First-principles data

tetragonal Ni6AlSi [P4/mmm] | r2SCAN+SOC | magnetic moment 0.1 μB/atom